| Compound | Symmetry | Case | Method | Remark | (3+/5+) charge transition level above the VBM [eV] | (3+/5+) charge transition level below the CBM [eV] |
|---|---|---|---|---|---|---|
| rutile TiO2 | P42/mnm | interstitial As | r2SCAN with HSE06 band edges | a lower state may be missing; a charge may not be stable; an unsure finite-size correction; the host's gap is unsure | 2.65 | 0.73 |